Calculated properties

vdW-DF3-opt1 gives Pb3Sn3S2Se4 in P-3m1 a computed band gap of 0.00 eV.

r²SCAN+rVV10 predicts that the (100) face of tetragonal CoCaSb₂ in P4/nmm (film 8.5 angstroms in thickness) has a computed band gap of 0.00 eV.